Calculated properties

4H-SiC (space group P63mc, no. 186), defect pair of antisite C on the Si sublattice and antisite C on the Si sublattice (C(Si)–C(Si)), 4H polytype, charge +1, spin 1/2, on the quasi-cubic site of Si and the quasi-cubic site of Si, about C1 symmetry, nucleus: Si with 4 C at 1.86 to 1.91 Å, 1.91 Å from the atom with the most spin | PBEsol on HSE06 geometries (remark: the isotropic part lacks core polarization) | A_iso(²⁹Si): 22.9 MHz | anisotropic ²⁹Si hyperfine constant b (A∥ = a + 2b): 1.16 MHz
diamond cubic Si (space group Fd-3m, no. 227), substitutional Be atom (Be(Si)), charge -1, spin 1/2, about Cs symmetry, nucleus: Si with 4 Si at 2.36 to 2.37 Å, 3.91 Å from the atom with the most spin, mean of 2 alike | DD-PBE0 on HSE06 geometries (remark: probably depends on the cell's size; the isotropic part lacks core polarization) | A_iso(²⁹Si): -5.81 MHz | anisotropic ²⁹Si hyperfine constant b (A∥ = a + 2b): -3.75 MHz